{"compound": "Sc3Ti5N8", "space_group": "R-3m, #166", "method": "DFT (r2SCAN)", "formation energy per atom [eV/atom]": -2.03}
{"compound": "Ga3S4", "space_group": "P-43m, #215", "method": "r2SCAN+rVV10", "formation energy per atom [eV/atom]": -0.63}